Within detailed balance with unit sticking on rev-vdW-DF2, AlClI$_{2}$ on the Al-terminated (110) surface of Al$_{3}$Ti (remark: this method missed its lab check on binding energies; some starts fell apart, so it may be short-lived) is found to have a log10 k$_{des}$(200 °C) in s⁻¹ of -6.6, a log10 k$_{des}$(300 °C) in s⁻¹ of -2.5 and a log10 k$_{des}$(400 °C) in s⁻¹ of 0.4.
Within detailed balance with unit sticking on r2SCAN+rVV10//rev-vdW-DF2, SiH$_{4}$ on the Si-terminated (111) surface of NiSi$_{2}$ (remark: the same calculation in rev-vdW-DF2 missed its lab check on binding energies) is found to have a log10 k$_{des}$(200 °C) in s⁻¹ of 12.0, a log10 k$_{des}$(300 °C) in s⁻¹ of 12.2 and a log10 k$_{des}$(400 °C) in s⁻¹ of 12.3.
Within detailed balance with unit sticking on optB88-vdW//rev-vdW-DF2, the BF$_{3}$ adsorbate on Ir(111) (remark: the same calculation in rev-vdW-DF2 missed its lab check on binding energies) is found to have a log10 k$_{des}$(200 °C) in s⁻¹ of 12.1, a log10 k$_{des}$(300 °C) in s⁻¹ of 12.4 and a log10 k$_{des}$(400 °C) in s⁻¹ of 12.6.
Within detailed balance with unit sticking on r2SCAN+rVV10//rev-vdW-DF2, Al(CH$_{2}$CHCH$_{2}$)(C$_{2}$H$_{5}$)$_{2}$/IrAl(110) with mixed Al/Ir termination (remark: the same calculation in rev-vdW-DF2 missed its lab check on binding energies) is found to have a log10 k$_{des}$(200 °C) in s⁻¹ of -15.1, a log10 k$_{des}$(300 °C) in s⁻¹ of -9.0 and a log10 k$_{des}$(400 °C) in s⁻¹ of -4.6.
Al(Me-amd)Cl2 adsorbed on Al-terminated RuAl(100) (Me-amd: N,N'-dimethylacetamidinate) was studied in detailed balance with unit sticking on optB88-vdW//rev-vdW-DF2 (remark: the same calculation in rev-vdW-DF2 missed its lab check on binding energies), where its log10 k$_{des}$(200 °C) in s⁻¹ equals -5.0, its log10 k$_{des}$(300 °C) in s⁻¹ equals -0.6 and its log10 k$_{des}$(400 °C) in s⁻¹ equals 2.4.
Within detailed balance with unit sticking on RPBE//rev-vdW-DF2, Ru(CO)$_{4}$ adsorbed at the Ru/Si-terminated (110) face of CsCl-type RuSi (remark: the same calculation in rev-vdW-DF2 missed its lab check on binding energies) is found to have a log10 k$_{des}$(200 °C) in s⁻¹ of -0.9, a log10 k$_{des}$(300 °C) in s⁻¹ of 2.4 and a log10 k$_{des}$(400 °C) in s⁻¹ of 4.6.
Within detailed balance with unit sticking on optB88-vdW//rev-vdW-DF2, cyclo[CH$_{2}$CH$_{2}$CH$_{2}$CH$_{2}$CH$_{2}$] in the adsorbed state on the silicon-terminated (10$\bar{1}$1) facet of the hexagonal polymorph of MoSi$_{2}$ (remark: the same calculation in rev-vdW-DF2 missed its lab check on binding energies) is found to have a log10 k$_{des}$(200 °C) in s⁻¹ of 10.6, a log10 k$_{des}$(300 °C) in s⁻¹ of 11.4 and a log10 k$_{des}$(400 °C) in s⁻¹ of 12.0.
Cu(P(CH3)3)Cp adsorbed on Al-terminated θ-CuAl2(001) was studied in detailed balance with unit sticking on optB88-vdW//rev-vdW-DF2 (remark: the same calculation in rev-vdW-DF2 missed its lab check on binding energies), where its log10 k$_{des}$(200 °C) in s⁻¹ equals -2.0, its log10 k$_{des}$(300 °C) in s⁻¹ equals 1.4 and its log10 k$_{des}$(400 °C) in s⁻¹ equals 3.8.
atomic F adsorbed on Si/Ti-terminated C54-TiSi2(131) (axes a < b < c) was studied in detailed balance with unit sticking on rev-vdW-DF2 (remark: this method missed its lab check on binding energies), where its log10 k$_{des}$(200 °C) in s⁻¹ equals -47.8, its log10 k$_{des}$(300 °C) in s⁻¹ equals -37.0 and its log10 k$_{des}$(400 °C) in s⁻¹ equals -29.4.
Within detailed balance with unit sticking on optB88-vdW//rev-vdW-DF2, PH$_{3}$(ads) on β-Mo$_{2}$N(001) (Mo/N-term.) (remark: the same calculation in rev-vdW-DF2 missed its lab check on binding energies) is found to have a log10 k$_{des}$(200 °C) in s⁻¹ of 2.8, a log10 k$_{des}$(300 °C) in s⁻¹ of 4.9 and a log10 k$_{des}$(400 °C) in s⁻¹ of 6.4.
the CH$_{3}$CCH adsorbate on Mo(321) was studied in detailed balance with unit sticking on rev-vdW-DF2 (remark: this method missed its lab check on binding energies), where its log10 k$_{des}$(200 °C) in s⁻¹ equals -21.9, its log10 k$_{des}$(300 °C) in s⁻¹ equals -15.0 and its log10 k$_{des}$(400 °C) in s⁻¹ equals -10.2.
Within detailed balance with unit sticking on RPBE//rev-vdW-DF2, TaI4 adsorbed on Si-terminated TaSi2(10-12) (remark: the same calculation in rev-vdW-DF2 missed its lab check on binding energies) is found to have a log10 k$_{des}$(200 °C) in s⁻¹ of -1.7, a log10 k$_{des}$(300 °C) in s⁻¹ of 1.7 and a log10 k$_{des}$(400 °C) in s⁻¹ of 4.1.
Al(CH$_{2}$CHCH$_{2}$)Cl$_{2}$/NiAl(110) with mixed Al/Ni termination was studied in detailed balance with unit sticking on r2SCAN+rVV10//rev-vdW-DF2 (remark: the same calculation in rev-vdW-DF2 missed its lab check on binding energies), where its log10 k$_{des}$(200 °C) in s⁻¹ equals -2.8, its log10 k$_{des}$(300 °C) in s⁻¹ equals 0.8 and its log10 k$_{des}$(400 °C) in s⁻¹ equals 3.4.
Within detailed balance with unit sticking on optB88-vdW//rev-vdW-DF2, the C$_{2}$H$_{2}$ adsorbate on Co(0001) (remark: the same calculation in rev-vdW-DF2 missed its lab check on binding energies) is found to have a log10 k$_{des}$(200 °C) in s⁻¹ of -12.1, a log10 k$_{des}$(300 °C) in s⁻¹ of -7.1 and a log10 k$_{des}$(400 °C) in s⁻¹ of -3.5.
Rh(acac)(CO)$_{2}$ adsorbed on the Rh(211) surface (acac: acetylacetonate) was studied in detailed balance with unit sticking on rev-vdW-DF2 (remark: this method missed its lab check on binding energies; some starts fell apart, so it may be short-lived), where its log10 k$_{des}$(200 °C) in s⁻¹ equals -25.6, its log10 k$_{des}$(300 °C) in s⁻¹ equals -18.0 and its log10 k$_{des}$(400 °C) in s⁻¹ equals -12.7.
cyclo-CH(CH$_{3}$)CH$_{2}$CH$_{2}$CH$_{2}$CH$_{2}$_ads at the Pt(111) surface was studied in detailed balance with unit sticking on r2SCAN+rVV10//rev-vdW-DF2 (remark: the same calculation in rev-vdW-DF2 missed its lab check on binding energies), where its log10 k$_{des}$(200 °C) in s⁻¹ equals 6.2, its log10 k$_{des}$(300 °C) in s⁻¹ equals 8.0 and its log10 k$_{des}$(400 °C) in s⁻¹ equals 9.3.
Within detailed balance with unit sticking on optB88-vdW//rev-vdW-DF2, Si(CH$_{3}$)$_{3}$(N(C(CH$_{3}$)(NCH$_{3}$))(CH$_{3}$))(ads) on copper (111) (remark: the same calculation in rev-vdW-DF2 missed its lab check on binding energies) is found to have a log10 k$_{des}$(200 °C) in s⁻¹ of 7.7, a log10 k$_{des}$(300 °C) in s⁻¹ of 9.6 and a log10 k$_{des}$(400 °C) in s⁻¹ of 11.0.
Within detailed balance with unit sticking on RPBE//rev-vdW-DF2, the CO$_{2}$ adsorbate on W(110) (remark: the same calculation in rev-vdW-DF2 missed its lab check on binding energies) is found to have a log10 k$_{des}$(200 °C) in s⁻¹ of 9.2, a log10 k$_{des}$(300 °C) in s⁻¹ of 10.4 and a log10 k$_{des}$(400 °C) in s⁻¹ of 11.3.
Al(Me-amd)Cl2 adsorbed on Al/Co-terminated CoAl(110) (Me-amd: N,N'-dimethylacetamidinate) was studied in detailed balance with unit sticking on optB88-vdW//rev-vdW-DF2 (remark: the same calculation in rev-vdW-DF2 missed its lab check on binding energies), where its log10 k$_{des}$(200 °C) in s⁻¹ equals -0.3, its log10 k$_{des}$(300 °C) in s⁻¹ equals 3.3 and its log10 k$_{des}$(400 °C) in s⁻¹ equals 5.9.
MoBr4 adsorbed on Si-terminated Mo3Si(110) was studied in detailed balance with unit sticking on rev-vdW-DF2 (remark: this method missed its lab check on binding energies), where its log10 k$_{des}$(200 °C) in s⁻¹ equals -18.9, its log10 k$_{des}$(300 °C) in s⁻¹ equals -12.4 and its log10 k$_{des}$(400 °C) in s⁻¹ equals -7.9.
MoOCl$_{3}$ on the Si-terminated (110) surface of Mo$_{5}$Si$_{3}$ was studied in detailed balance with unit sticking on rev-vdW-DF2 (remark: this method missed its lab check on binding energies; a bond is so stretched that an adsorbate may be little more than its pieces), where its log10 k$_{des}$(200 °C) in s⁻¹ equals -16.0, its log10 k$_{des}$(300 °C) in s⁻¹ equals -9.8 and its log10 k$_{des}$(400 °C) in s⁻¹ equals -5.5.
the CH$_{2}$CHCHO adsorbate on Ru(0001) was studied in detailed balance with unit sticking on r2SCAN+rVV10//rev-vdW-DF2 (remark: the same calculation in rev-vdW-DF2 missed its lab check on binding energies), where its log10 k$_{des}$(200 °C) in s⁻¹ equals -12.0, its log10 k$_{des}$(300 °C) in s⁻¹ equals -6.7 and its log10 k$_{des}$(400 °C) in s⁻¹ equals -3.1.
SiO adsorbed on Si-terminated CoSi2(111) was studied in detailed balance with unit sticking on rev-vdW-DF2 (remark: this method missed its lab check on binding energies), where its log10 k$_{des}$(200 °C) in s⁻¹ equals -8.6, its log10 k$_{des}$(300 °C) in s⁻¹ equals -4.2 and its log10 k$_{des}$(400 °C) in s⁻¹ equals -1.1.
CH$_{3}$NCH$_{2}$/RhAl(110) with mixed Al/Rh termination was studied in detailed balance with unit sticking on r2SCAN+rVV10//rev-vdW-DF2 (remark: the same calculation in rev-vdW-DF2 missed its lab check on binding energies), where its log10 k$_{des}$(200 °C) in s⁻¹ equals 3.0, its log10 k$_{des}$(300 °C) in s⁻¹ equals 5.6 and its log10 k$_{des}$(400 °C) in s⁻¹ equals 7.4.